r2SCAN+U gives CaTi2O4 [Cmcm] a K0 of 176 GPa.

DFT-PBEsol predicts that Ga4Pt2Sc [#166] has a K0 of 136 GPa.

r2SCAN+rVV10 predicts that bromine monofluoride [#36] has a K0 of 11 GPa.

DFT-r2SCAN gives Co2Pt3 [#164] a K0 of 228 GPa.

DFT-r2SCAN predicts that Zr5C4Sb [P63/mmc] has a K0 of 181 GPa.

DFT-r2SCAN gives AlFeSi [#99] a K0 of 114 GPa.

r2SCAN+rVV10 gives Li2TlBi [R-3m] a K0 of 32 GPa.

DFT-r2SCAN gives PON [Cmcm] a K0 of 237 GPa. In experiments on PON (cristobalite-type, I-42d), the bulk modulus is 80 GPa (298 K, rough Birch-Murnaghan fit to all P-V data, including above the 12-20 GPa transition, synchrotron X-ray diffraction compression).

DFT-r2SCAN predicts that AsCdCsK3P [#160] has a K0 of 16 GPa.

r2SCAN+U predicts that 2H-barium manganite [#194] has a K0 of 92 GPa.

DFT-r2SCAN predicts that Mn6O12W [#148] has a K0 of 176 GPa.

r2SCAN+U+rVV10 gives CrLi2O10Si4 [#2] a K0 of 57 GPa.

DFT-r2SCAN gives Al2FeOs2 [#139] a K0 of 227 GPa.

r2SCAN+U predicts that O6Tc2V [#136] has a K0 of 253 GPa.

DFT-r2SCAN gives silicon pyrophosphate [#15] a K0 of 118 GPa.

DFT-r2SCAN predicts that V2Pd4Au3 [Immm] has a K0 of 165 GPa.

r2SCAN+U+rVV10 gives Co5NiO12 [#12] a K0 of 81 GPa.

DFT-r2SCAN predicts that MoO4Sn [#5] has a K0 of 10 GPa.

DFT-PBEsol gives ilmenite sodium niobate a K0 of 82 GPa. In experiments on NaNbO3 (Pbcm), the bulk modulus is 157.5 GPa (298 K).

DFT-r2SCAN predicts that CMnNb3 [#8] has a K0 of 146 GPa.

r2SCAN+U gives BeCu2O4 [#227] a K0 of 204 GPa.

DFT-r2SCAN predicts that C2Hf3Ir [#194] has a K0 of 220 GPa.

r2SCAN+U predicts that CaMg6O12V5 [#8] has a K0 of 167 GPa.

r2SCAN+U gives Cu3O5Sn [#19] a K0 of 146 GPa.